According to PBEsol, AsSbY2 [P3m1] has a density of electronic states g(E) within roughly 0.2 eV on either side of the Fermi level of 0.183 states/eV per atom.

At the PET-OMat-S (machine-learned potential) level, CGeHfNb [P-3m1] (+2.4% biaxial strain in the (11-20) plane, other dimensions held) shows a strain energy Es of 21.80 meV atom⁻¹ and a mean in-plane stress (negative in compression) of 8.830 GPa.